| Compound | Space group | Case | Theory | Nearest-neighbor Na-Se distance (charge state +2) [Å] | Na displacement from the ideal lattice site, charge state +2 [Å] | Nearest-neighbor Na-Se distance (charge state -2) [Å] | Na displacement from the ideal lattice site, charge state -2 [Å] |
|---|---|---|---|---|---|---|---|
| rhombohedral Bi2Se3 | R-3m | Na on Bi's site | HSE | 2.83 | 0.43 | 2.92 | 0.02 |